Simulation summary

r²SCAN gives a free-standing 0.62 nm thick (110) film of CoSi [P213] (12 atomic layers, both faces Si-terminated and cut 0.58 Å above the next Co/Si layer, with 3.7 H atoms/nm² adsorbed in an ordered layer on the top face) (remark: this method missed its lab check on elements' work functions; magnetic here, unlike the bulk, perhaps spuriously) a work function (mean of the top and bottom faces) of 5.02 eV.